Simulation summary

Q: What does PBEsol on rescaled r2SCAN geometries give for a pair of substitutional Mg and Cl atoms on the Cu sublattice of copper (Fm3̄m) (supercell with 108 lattice sites) (remark: not checked against measurements; only an order of magnitude, with no vibrational entropy)?
A: The log10 of the equilibrium pairing constant (the pairs' concentration over the product of the lone atoms', all per host atom, in dilute solution at 100 °C) is 4.0 and the log10 of the equilibrium pairing constant (the pairs' concentration over the product of the lone atoms', all per host atom, in dilute solution at 400 °C) is 2.7.

Q: What does r2SCAN meta-GGA give for the substitutional-interstitial Mn-O pair (Mn on the Al site) in aluminum (Fm3̄m) (supercell with 108 lattice sites) (remark: not checked against measurements; may not be converged with the k-mesh; only an order of magnitude, with no vibrational entropy)?
A: The log10 of the equilibrium pairing constant (the pairs' concentration over the product of the lone atoms', all per host atom, in dilute solution at 100 °C) is 1.6 and the log10 of the equilibrium pairing constant (the pairs' concentration over the product of the lone atoms', all per host atom, in dilute solution at 400 °C) is 1.4.

Task: estimate the RPBE on rescaled r2SCAN geometries result for the H_i-N_i defect pair in molybdenum (Im3̄m) (supercell with 108 lattice sites) (remark: not checked against measurements; the interaction reaches far, so further shells and periodic images may matter; only an order of magnitude, with no vibrational entropy).
Answer: log10 of the equilibrium pairing constant (the pairs' concentration over the product of the lone atoms', all per host atom, in dilute solution at 100 °C) 1.7 and log10 of the equilibrium pairing constant (the pairs' concentration over the product of the lone atoms', all per host atom, in dilute solution at 400 °C) 1.2

Q: What does PBEsol on rescaled r2SCAN geometries give for a pair of substitutional In and Rh atoms on the Ag sublattice of silver (Fm3̄m) (supercell with 108 lattice sites) (remark: not checked against measurements; only an order of magnitude, with no vibrational entropy)?
A: The log10 of the equilibrium pairing constant (the pairs' concentration over the product of the lone atoms', all per host atom, in dilute solution at 100 °C) is 3.7 and the log10 of the equilibrium pairing constant (the pairs' concentration over the product of the lone atoms', all per host atom, in dilute solution at 400 °C) is 2.6.

Task: estimate the PBEsol on rescaled r2SCAN geometries result for the N_i-O_i defect pair in rhodium (Fm3̄m) (supercell with 108 lattice sites) (remark: not checked against measurements; only an order of magnitude, with no vibrational entropy).
Answer: log10 of the equilibrium pairing constant (the pairs' concentration over the product of the lone atoms', all per host atom, in dilute solution at 100 °C) 1.6 and log10 of the equilibrium pairing constant (the pairs' concentration over the product of the lone atoms', all per host atom, in dilute solution at 400 °C) 1.4